crystal, space group, case, method, "electronic permittivity, as AMSET was given it"
Ag2GaBO4, I-4, -, perturbation theory (r2SCAN), 4.5
1T-stannic selenide, P-3m1, -, perturbation theory (r2SCAN), 9.2
CuCdGaS3, Cc, "temperature: 600, bands: hse06, carriers: holes, doping: 19", perturbation theory (r2SCAN), 7.0
AgMg2GaTe4, I-42m, -, perturbation theory (r2SCAN), 6.8
Pb2Bi2Te4Se, P-3m1, -, perturbation theory (r2SCAN), 21.9
SrGa2N2, R-3m, -, perturbation theory (r2SCAN), 7.6
AcAs, Fm-3m, "temperature: 300, bands: hse06, carriers: holes, doping: 19", perturbation theory (r2SCAN), 13.4
InSbSe3, P21/m, -, perturbation theory (r2SCAN), 13.8